Computed values

Compound & Case & Theory & Remark & log₁₀ of the first-order rate constant for barrier crossing at 100 °C, in s⁻¹ & log₁₀ of the first-order rate constant for barrier crossing at 200 °C, in s⁻¹ & log₁₀ of the first-order rate constant for barrier crossing at 300 °C, in s⁻¹ & log₁₀ of the first-order rate constant for barrier crossing at 400 °C, in s⁻¹ \\
\hline
amorphous SiO$_{2}$ with a surface OH concentration of 4.1 per nm² & reaction O-H* + (O)2HfCl2* → (O)3HfCl* + HCl (later ligand exchange; following O-H* + HfCl4 → O-HfCl3* + HCl and then O-H* + O-HfCl3* → (O)2HfCl2* + HCl; the grafted Hf is bonded to two O and one OH of the surface), in-plane supercell area 1.45 nm² & transition-state theory on ωB97M-V//r2SCAN+rVV10 & r2SCAN+rVV10 missed its lab check on barriers; one patch of a glass that a learned potential made; the products lie above the transition state & 1.9 & 4.3 & 5.9 & 7.0 \\